Calculated properties

r²SCAN+SOC predicts that Ba8Sr3CaW4O24 (P-1, #2) has a spin-orbit-induced spin splitting in the valence band of 0.00 meV, a valence-band spin-splitting coefficient α of 0.00 eV Å, a spin-orbit-induced spin splitting in the conduction band of 0.00 meV and a spin-splitting strength α in the conduction band of 0.00 eV Å. r2SCAN predicts that Ti6CTe (R-3m, #166) has a Bader partial charge averaged over Ti sites of 0.66 e, a Bader partial charge averaged over C sites of -2.39 e and a Bader partial charge averaged over Te sites of -1.55 e. r2SCAN predicts that the V-Mo-Al compound V4Mo2Al3 (C2/m, #12) has a modulus of elasticity in shear of 73.3 GPa, a Young's modulus E of 188 GPa, a lateral contraction ratio ν of 0.29, a density ρ of 6.06 g cm⁻³, a bulk modulus (K) of 146 GPa and a universal elastic anisotropy index of 0.92. r2SCAN predicts that the Ti-Nb-Au compound TiNb2Au (P4mm, #99) has a hyperbolic spectral bandwidth Δ(ħω) of 0.00 eV and an interband ε2 averaged over 800–2500 nm of 56. r2SCAN gives the Ni-Pt compound Ni3Pt2 (P-1, #2) a V/N of 12.7 A^3/atom. HSE06 gives Tl2GeCl4 (I4/mmm) a calculated band gap Eg of 1.95 eV. r2SCAN gives the Sr-Ca-La-Co compound SrCa2LaCo (P4/mmm, #123) an average atomic basin volume of strontium from Bader analysis of 36.2 Å3, an average atomic basin volume of calcium from Bader analysis of 22.1 Å3, an average atomic basin volume of lanthanum from Bader analysis of 41.0 Å3 and an average atomic basin volume of cobalt from Bader analysis of 56.4 Å3. r²SCAN+rVV10 gives MgZrSe3 (magnesium zirconium selenide) (P21/m, #11) a stiffness matrix element C11 of 73.1 GPa, a stiffness matrix element C12 of 23.9 GPa, a stiffness matrix element C13 of 36.7 GPa, a stiffness matrix element C22 of 108 GPa, a stiffness matrix element C23 of 26.0 GPa and a stiffness matrix element C33 of 100 GPa. r2SCAN predicts that CrMn2FeN (P4/mmm) has a principal EFG component Vzz at the Cr site of -10.0 ×10²¹ V/m², a Cr-site field-gradient asymmetry parameter of 0.00, an absolute value of the nuclear quadrupole coupling constant of chromium of 36.3 MHz, a highest-frequency Cr NQR line of 18.1 MHz, a principal EFG component Vzz at the Mn site of -5.67 ×10²¹ V/m² and a Mn-site field-gradient asymmetry parameter of 0.17. r2SCAN predicts that the Co-Pd compound Co5Pd (Cmmm, #65) has an average atomic basin volume of cobalt from Bader analysis of 10.9 Å3 and an average atomic basin volume of palladium from Bader analysis of 15.1 Å3. r2SCAN predicts that OsAsTe (P21/c, #14) has an enthalpy of formation of -0.27 eV per atom. r²SCAN+SOC predicts that Y7RhBr12 (yttrium rhodium bromide) (R-3, #148) has a spin-orbit-induced spin splitting in the valence band of 0.00 meV, a valence-band spin-splitting coefficient α of 0.00 eV Å, a spin-orbit-induced spin splitting in the conduction band of 0.00 meV and a spin-splitting strength α in the conduction band of 0.00 eV Å. r2SCAN predicts that the Co-In compound Co5In (Cmmm, #65) has a nearest-neighbour Co–Co distance of 2.37 Å and a first-neighbor distance r(Co–In) of 2.62 Å. r2SCAN gives Li2AuSb (F-43m) an enthalpy of formation of -0.58 eV per atom. r2SCAN predicts that the Ba-Sr-Pd compound Ba3Sr2Pd2 (C2/m, #12) has a stiffness matrix element C44 of 7.4 GPa, a stiffness matrix element C55 of 5.8 GPa, a stiffness matrix element C66 of 8.0 GPa, a stiffness matrix element C15 of 1.7 GPa, a stiffness matrix element C25 of -2.4 GPa and a stiffness matrix element C35 of 1.9 GPa. r2SCAN predicts that Na5Co2S4Br (I4mm, #107) has a modulus of elasticity in shear of 17.8 GPa, a Young's modulus E of 45.8 GPa, a lateral contraction ratio ν of 0.29, a density ρ of 2.85 g cm⁻³, a bulk modulus (K) of 35.9 GPa and a universal elastic anisotropy index of 0.06.